When the reaction TiCl4 → TiCl3* + Cl* at a full inhibitor layer of bis(dimethylamino)dimethylsilane (bound by SiMe2(NMe2)2 → SiC6H17N2* + ½ H2; 1.9 per nm²) on bare (0001) face of ruthenium (lateral cell area: 1.57 nm²) is calculated with optB88-vdW//r2SCAN+rVV10 (remark: not checked against measurements; the inhibitors move aside, over an unknown barrier), the reaction energy to the adsorbed products, relative to the separated reactants is -1.62 eV.